Computed values

Compound & Symmetry & Method & Remark & Heat of formation [eV atom⁻¹] \\
\hline
SrZrN$_{2}$ & I$\bar{4}$2d, No. 122 & DFT-LDA & doubtful: it includes the strain energy of another functional's geometry & -1.55 \\